Computed values

## amorphous In-Zn-O with In:Zn = 1:2, O atom (bonded to 1 In and 3 Zn; 3.37 Å from the defect) at an O vacancy (charge 0; the missing O was bonded to 4 In; nearest metals In at 1.7 Å, In at 1.8 Å, In at 2.5 Å, Zn at 2.9 Å and In at 2.9 Å)
DFT (r2SCAN) results
remark: not checked against measurements; a learned potential made the glass; includes a lasting rearrangement of the glass; with the core hole its sign may differ
O 1s XPS binding energy shift (initial-state approximation) referenced to the mean of all O sites in the defect-free film: -0.36 eV
initial-state contribution to the O 1s binding energy shift, referenced to the same atom with no defect present: -0.03 eV

## low-density amorphous structure of InGaZnO₄ at 5.24 grams per cubic centimetre, O atom (bonded to 1 In and 2 Ga; 1.81 Å from the defect) at interstitial H (charge -1; as a hydroxyl; nearest metals Ga at 2.3 Å, Zn at 2.6 Å, Ga at 2.7 Å, Ga at 3.0 Å and In at 3.6 Å)
DFT (r2SCAN) results
remark: not checked against measurements; a learned potential made the glass; metals trap two of the electrons, and in HSE06 such forms are almost never as stable as charge +1; without the cell's charged background, about 0.2 eV higher per unit of positive charge; with the core hole its sign may differ
O 1s XPS binding energy shift (initial-state approximation) referenced to the mean of all O sites in the defect-free film: 0.72 eV
initial-state contribution to the O 1s binding energy shift, referenced to the same atom with no defect present: 0.42 eV

## amorphous mixed oxide of indium, gallium and zinc in the atomic proportions 10:1:1, O atom (bonded to 3 In and 1 Ga; 3.35 Å from the defect) at an O vacancy holding two H (charge +2; as one H on metal and a hydroxyl; the missing O was bonded to 3 In and 1 Zn; nearest metals In at 1.9 Å, In at 2.3 Å, Zn at 2.6 Å, In at 2.8 Å and In at 3.4 Å)
DFT (r2SCAN) results
remark: not checked against measurements; a learned potential made the glass; without the cell's charged background, about 0.2 eV higher per unit of positive charge; with the core hole its sign may differ
O 1s XPS binding energy shift (initial-state approximation) referenced to the mean of all O sites in the defect-free film: -0.12 eV
initial-state contribution to the O 1s binding energy shift, referenced to the same atom with no defect present: 0.16 eV

## amorphous mixed oxide of indium, gallium and zinc in the atomic proportions 4:1:1, O atom (bonded to 2 In and 1 Ga; 3.36 Å from the defect) at interstitial H (charge +1; as a hydroxyl; nearest metals Zn at 2.5 Å, In at 2.6 Å, Ga at 2.6 Å, In at 2.7 Å and In at 3.0 Å)
DFT (r2SCAN) results
remark: not checked against measurements; a learned potential made the glass; without the cell's charged background, about 0.2 eV higher per unit of positive charge; with the core hole its sign may differ
O 1s XPS binding energy shift (initial-state approximation) referenced to the mean of all O sites in the defect-free film: -0.74 eV
initial-state contribution to the O 1s binding energy shift, referenced to the same atom with no defect present: -0.26 eV